Gd2GaSbO7 (Imma) (compare: mixture) was studied in LDA against the same mixture relaxed again, where its energy in LDA above the mixture of its competing phases equals -6 meV per atom.
monoclinic HfZr5N6 (C2/m, #12) (compare: mixture) was studied in LDA against the same mixture relaxed again, where its energy in LDA above the mixture of its competing phases equals 10 meV per atom.
cubic Y3Se3S (I4132, #214) (compare: mixture) was studied in LDA against the same mixture relaxed again, where its energy in LDA above the mixture of its competing phases equals 26 meV per atom.
orthorhombic W2OsB2 (Pnnm, #58) (compare: mixture) was studied in LDA against the same mixture relaxed again, where its energy in LDA above the mixture of its competing phases equals 40 meV per atom.
orthorhombic YNiGe3 (Cmmm, #65) (compare: mixture) was studied in LDA against the same mixture relaxed again, where its energy in LDA above the mixture of its competing phases equals -36 meV per atom.
KLiSO4 (Pna21) (compare: mixture) was studied in LDA against the same mixture relaxed again, where its energy in LDA above the mixture of its competing phases equals -3 meV per atom.